First-principles data

1. a-AlOF, reaction Al(CH3)2* + F* + CH4(g) → Al(CH3)3* + HF(g) at a top Al atom (originally bonded to 4 F and 2 O), rebuilt surface, 1.39 nm² simulation cell: ωB97M-V//r²SCAN+rVV10 (remark: not checked against measurements; a state may be metastable; one site of one small amorphous model) ΔE_rxn for the ligand-uptake step 3.88 eV
2. amorphous InGaZnO_x (In/Ga/Zn molar ratio 4/1/1), In atom (with a share of the trapped electrons; neighbours O at 2.07, 2.21, 2.24 and 2.33 Å; nearest metal In at 2.84 Å; 2.47 Å from the defect) at interstitial H (charge -1; as a hydroxyl; nearest metals In at 2.4 Å, In at 2.5 Å, In at 2.8 Å, In at 2.9 Å and In at 2.9 Å): r2SCAN (remark: a learned potential made the glass; it may ionize in a larger cell; metals trap two of the electrons, and in HSE06 such forms are almost never as stable as charge +1; includes a lasting rearrangement of the glass) increase in s-electron count within the atomic sphere relative to the same atom without the defect 0.10
3. hydroxylated monoclinic HfO2(001), with 7.6 bridging OH per nm², reaction O-H* + SiMe3(NMe2) → O-SiMe3* + HNMe2 (first ligand exchange), 1.06 nm² cell: RPBE//r²SCAN+rVV10 (remark: r2SCAN+rVV10 missed its lab check on barriers) forward reaction barrier from the adsorbed state 1.45 eV, energy of the transition state above the separated reactants 1.66 eV, energy barrier of the reverse surface reaction, from adsorbed products 1.77 eV, overall kinetic barrier for reaction and desorption (largest cumulative climb between any state and a later one) 1.66 eV
4. isolated neutral Li–Tl atom pair, lowest electronic state found, relative to the separated-atom limit: scalar-relativistic ωB97M-V (remark: not checked against measurements; lacks spin-orbit coupling, which matters here) E_int at R = 0.7 Å 150.6 eV, E_int at R = 0.8 Å 95.77 eV, E_int at R = 0.9 Å 61.71 eV, E_int at R = 1 Å 40.35 eV, E_int at R = 1.1 Å 26.86 eV, E_int at R = 1.2 Å 18.17 eV